First-principles data

Zr2NbO2N3 in Cmcm | HSE06 | V/N: 13.6 Å^3/atom
orthorhombic Pd4 Te1 in No. 43 | r2SCAN | V/N: 16.6 Å^3/atom
monoclinic K2 P2 S7 Sm1 in No. 5 | HSE06 (remark: 4f levels left out) | theoretical band gap: 3.33 eV
rhombohedral Al7 Pb1 S13 Tl3 in No. 161 | r2SCAN | r2SCAN-calculated ε<sub>inf</sub>: 4.38
cubic Ag1 Al6 Li1 in No. 225 | r2SCAN | theoretical band gap: 0.00 eV
Nb2N3 in Pnma | r2SCAN | formation enthalpy: -1.07 eV per atom
tetragonal Bi1 Si1 Zr1 in No. 129 | r2SCAN+rVV10 | net magnetization: 0.00 μB/atom
monoclinic Ca1 Cs2 I6 Sn1(211) surface in No. 14 | r2SCAN+rVV10 | surface formation energy: 0.23 J/m^2
Hf17TiO19N11 in Cm | r2SCAN | D<sub>calc</sub>: 8.88 g/cm3 | signed distance to the hull of all other phases (positive above): 31 meV/atom | cohesive energy of the solid: 7.59 eV per atom
cubic Pd1 Sn2 in No. 221 | r2SCAN | bulk elastic modulus: 77 GPa
reidite (ZrSiO<sub>4</sub>) in No. 88 | HSE06 | theoretical band gap: 6.04 eV [expt.: ZrSiO4 (body-centred tetragonal, I41/amd): band gap = 6.5 eV (approximate experimental value)]
orthorhombic Au2 Co1 Fe6 in No. 71 | r2SCAN | net magnetization: 2.16 μB/atom